With r2SCAN, we obtain for tetragonal Cu2PS4 (#121) an incompressibility of 49 GPa. Calculations on Ba3ScIr2O9 (P63/mmc) with r2SCAN yield an incompressibility of 141 GPa. With r²SCAN+U, we obtain for monoclinic As2CuO6 (#12) an incompressibility of 163 GPa. Calculations on monoclinic LaLiO2 (#14) with r2SCAN yield an incompressibility of 108 GPa. Calculations on orthorhombic HfTe26Zr27 (#38) with r2SCAN yield an incompressibility of 98 GPa. With r²SCAN+rVV10, we obtain for monoclinic Mg4O5Zn (#12) an incompressibility of 175 GPa. Calculations on rhombohedral C2TaY (#166) with r2SCAN yield an incompressibility of 221 GPa. With r²SCAN+rVV10, we obtain for rhombohedral Cl3GdI3K3 (#146) an incompressibility of 15 GPa. Calculations on trigonal AsTe3Zr3 (#156) with r²SCAN+rVV10 yield an incompressibility of 48 GPa. With r2SCAN, we obtain for triclinic Ge2Pd13 (#2) an incompressibility of 167 GPa. Calculations on tetragonal AsIn2Sb (#115) with r2SCAN yield an incompressibility of 50 GPa. Calculations on orthorhombic Ag5Hg (#65) with r²SCAN+rVV10 yield an incompressibility of 107 GPa. Calculations on triclinic As3GaNa6 (#2) with r²SCAN+rVV10 yield an incompressibility of 27 GPa. With r2SCAN, we obtain for orthorhombic Ba2MoN3 (#64) an incompressibility of 72 GPa. Calculations on cubic NiY2Zn (#225) with r2SCAN yield an incompressibility of 77 GPa. Calculations on orthorhombic Al2Cu5Pt (#55) with r2SCAN yield an incompressibility of 165 GPa. With r2SCAN, we obtain for orthorhombic MnRh6Sc5 (#71) an incompressibility of 153 GPa. With r2SCAN, we obtain for CaLa2Cu2Pb2As4 (P-3m1) an incompressibility of 44 GPa. With r²SCAN+D4, we obtain for orthorhombic GeTe4Zr (#36) an incompressibility of 25 GPa. With r²SCAN+rVV10, we obtain for orthorhombic AsMnZr (#62) an incompressibility of 118 GPa. Calculations on triclinic Hf15O32Re (#1) with r2SCAN yield an incompressibility of 213 GPa. With r2SCAN, we obtain for rhombohedral NaO2Sm (#166) an incompressibility of 83 GPa. With r²SCAN+rVV10, we obtain for Ta3Se4 (P63/m) an incompressibility of 89 GPa. With r2SCAN, we obtain for tetragonal Cu8Mn (#139) an incompressibility of 151 GPa.